Computed values

r2SCAN on r2SCAN+rVV10 geometries run on bare cubic TaN(100), distorted, C atom (bonded to H and 2 C, and to Ta of the surface; C-C 1.38 to 1.46 Å, C-surface Ta 2.74 Å; one of 2 alike) of intact adsorbed CoCp2, coverage 0.65 per nm² (remark: the thin slab distorts; the surface is metastable, as it has a lower form; partly dissociated, with a bond stretched by over 18%) finished: ground-state Bader charge of C = -0.22 e, Bader charge of C with the core hole (hole charge included) = -1.29 e, gain in QTAIM electron population of the adsorbate due to the core hole (exaggerates the charge transfer) = 0.75, spread of the C 1s initial-state shifts across like atoms (highest minus lowest) = 0.12 eV
ωB97M-V/C-PCM//B3LYP-D4 run on the aqueous cleavage of the Ti-O bond of Ti(OSiH3)2(OH)-OSiH3 (a cluster model of a silicate of Ti) by H3PO4, 3 further explicit waters, etchant at 1 mol/L, a path on which the metal first binds the new group (remark: this method missed its lab check; no saddle was found, so a constrained structure stands in for it; includes the metal's uptake of water; the metal may hold too few waters; forms with a further bridge, which can be much lower, were left out) finished: ΔG(separated reactants → Ti-O cleavage TS3) at 25 °C = 26.7 kJ/mol
RPBE//rev-vdW-DF2 run on ZnF₂ on Pt(111) (remark: the same calculation in rev-vdW-DF2 missed its lab check on binding energies) finished: harmonic free energy of adsorption at 10 Pa and 200 °C = 0.65 eV, harmonic free energy of adsorption at 10 Pa and 300 °C = 0.86 eV, harmonic free energy of adsorption at 10 Pa and 400 °C = 1.07 eV
r2SCAN on HSE06 geometries run on baddeleyite (ZrO₂), Pd replacing Zr, charge -1, spin 1/2, about C1 symmetry finished: sum of O atomic spin populations = 0.32 electrons, sum of Pd atomic spin populations = 0.65 electrons, sum of Zr atomic spin populations = 0.03 electrons
GGA-PBEsol run on SrTiO₃ (perovskite, 8 f.u. cell, 6 Ca in place of Sr, 6 Hf in place of Ti), one quasi-random cell, stress-free, space group P1, pseudocubic axes a ≤ b ≤ c (remark: not checked against measurements; the perovskite cell's tilts and polarity may come from its cation order; the cell is polar, so this may be a frozen ferroelectric's response; omits the quantum motion that keeps real SrTiO3 non-polar; includes local shifts around the defects) finished: formal-charge ionic polarization = 8.0 μC/cm2
optB88-vdW//rev-vdW-DF2 run on CCHCHC adsorbate on the Si termination of hexagonal MoSi₂(10-11) (remark: the same calculation in rev-vdW-DF2 missed its lab check) finished: ΔE_form (ref. CH₄(g) and H₂(g)) = 4.83 eV
HSE06 run on As-vacancy defect close to the Al₂O₃-on-InAs(001) interface (InAs termination: In), 2.0 Å into the InAs from interface 1, the upper cation-terminated (001) face of InAs against Al2O3, at a site bonded to 4 In (remark: one site in one model; this method missed its lab check) finished: one third of the trace of the 115In hyperfine tensor A, atom with the most spin, charge state -2 = 3144.6 MHz
RPBE ΔSCF on r2SCAN+rVV10 geometries run on clean (0001) surface of ruthenium, O atom (bonded to C) of intact adsorbed Co(CO)3(NO), coverage 0.99 per nm² (remark: its lab check passed, but had no case like this; partly dissociated, with a bond stretched by over 18%; a charge-transfer final state, so the main line may lie higher) finished: binding energy of the O 1s photoemission line (zero at the Fermi level, calibrated using one measured line) = 532.37 eV